formula  space group  system  theory  remark  imaginary refractive index (589 nm)
cinnabar CdTe  P3121  +3.6% shear strain between [11-20] and [0001]  PBEsol  doubtful  0.571